## rhombohedral perovskite LaGaO3, electrons in the conduction band
r²SCAN + SOC results
max. power factor/τ (T = 300 K): 2.9 ×10¹⁰ W/(m K² s)
max. power factor/τ (T = 600 K): 8.1 ×10¹⁰ W/(m K² s)
max. power factor/τ (T = 900 K): 14 ×10¹⁰ W/(m K² s)

## Bi1 In3 O8 Sr2 (R3m), at T = 300 K
r2SCAN meta-GGA results
intragrain lattice thermal conductivity along a for a grain size of 100 nm: 2.9 W m⁻¹ K⁻¹
b-axis lattice thermal conductivity of a single 100 nm grain: 2.9 W m⁻¹ K⁻¹
intragrain lattice thermal conductivity along c for a grain size of 100 nm: 2.3 W m⁻¹ K⁻¹

## Ba6 Pt1 S5 (C2/m), electrons in the conduction band
r²SCAN + SOC results
Seebeck coefficient S at T = 900 K and doping concentration 1e+18 cm⁻³: -766 uV/K
Seebeck coefficient S at T = 900 K and doping concentration 1e+19 cm⁻³: -567 uV/K
Seebeck coefficient S at T = 900 K and doping concentration 1e+20 cm⁻³: -368 uV/K
Seebeck coefficient S at T = 900 K and doping concentration 1e+21 cm⁻³: -166 uV/K

## Al1 Ge1 Te3 (P-31m), at T = 600 K
r²SCAN+rVV10 results
intragrain lattice thermal conductivity along a for a grain size of 100 nm: 1.9 W m⁻¹ K⁻¹
b-axis lattice thermal conductivity of a single 100 nm grain: 1.9 W m⁻¹ K⁻¹
intragrain lattice thermal conductivity along c for a grain size of 100 nm: 0.34 W m⁻¹ K⁻¹

## As4 Be1 Sn2 Zn1 (I-4)
r2SCAN meta-GGA results
remark: signs depend on the cell's orientation
electronic term of the EO tensor element r63: -2.27 pm/V
electronic term of the EO tensor element r41: -2.35 pm/V
electronic term of the EO tensor element r51: 0.56 pm/V
electronic term of the EO tensor element r13: 0.54 pm/V

## Au1 In1 Te2 (I-42m), at T = 300 K
r²SCAN+rVV10 results
lattice thermal conductivity (k_L): 1.8 W m⁻¹ K⁻¹
k_L (no isotope scattering): 1.8 W m⁻¹ K⁻¹
lattice thermal conductivity including grain-boundary scattering (100 nm grains): 1.3 W m⁻¹ K⁻¹
lattice thermal diffusivity (D_lat): 1.5 mm²/s
heat capacity at constant volume (C_v): 1.21 MJ/(m³ K)
C_v-weighted anharmonic phonon linewidth as % of frequency: 4.1

## 1T-TiSe2 (P-3m1), electrons
HSE06 + SOC results
max. power factor/τ (T = 300 K): 12 ×10¹⁰ W/(m K² s)
max. power factor/τ (T = 600 K): 36 ×10¹⁰ W/(m K² s)
max. power factor/τ (T = 900 K): 51 ×10¹⁰ W/(m K² s)

## O7 Sc2 Ti2 (C2/m), electrons in the conduction band
r²SCAN + SOC results
Seebeck coefficient S at T = 300 K and doping concentration 1e+18 cm⁻³: -738 uV/K
Seebeck coefficient S at T = 300 K and doping concentration 1e+19 cm⁻³: -540 uV/K
Seebeck coefficient S at T = 300 K and doping concentration 1e+20 cm⁻³: -343 uV/K
Seebeck coefficient S at T = 300 K and doping concentration 1e+21 cm⁻³: -159 uV/K

## AlPSe3S (P1)
r²SCAN+rVV10 and r²SCAN results
remark: signs depend on the cell's orientation
piezoelectric stress coefficient e11: 0.06 C/m²
piezoelectric stress coefficient e12: 0.05 C/m²
piezoelectric stress coefficient e13: 0.02 C/m²
piezoelectric stress coefficient e14: -0.02 C/m²
piezoelectric stress coefficient e15: 0.04 C/m²
piezoelectric stress coefficient e16: 0.02 C/m²

## SrFe2As2 (I4/mmm)
r2SCAN meta-GGA results
average vibrational frequency of the strontium atoms: 96 cm⁻¹
average vibrational frequency of the iron atoms: 188 cm⁻¹
average vibrational frequency of the arsenic atoms: 161 cm⁻¹

## Hf1 N4 Ti2 (Cmcm)
r²SCAN + SOC results
remark: The undoped crystal's own electrons and holes change the coefficient by 10 μV/K or more up to 10²¹ per cm³ at 300 K, up to 10²¹ at 600 K and up to 10²¹ at 900 K, and the second set's often at heavier doping and lower temperature too. Those values hang on the overlap, and on giving electrons and holes the same relaxation time. r2SCAN can close a real gap. HSE06 gives these bands no gap
undoped electrical conductivity over relaxation time at 300 K: 29 ×10¹⁸ per Ω m s
undoped electrical conductivity over relaxation time at 600 K: 30 ×10¹⁸ per Ω m s
undoped electrical conductivity over relaxation time at 900 K: 32 ×10¹⁸ per Ω m s

## O12 Rh2 S3 (R-3)
r2SCAN meta-GGA results
strongest infrared line wavenumber: 1038 cm⁻¹
integrated intensity of the strongest infrared absorption band: 6774 km/mol
total intensity of the IR-active modes: 17686 km/mol
highest infrared-active longitudinal optical mode frequency: 1248 cm⁻¹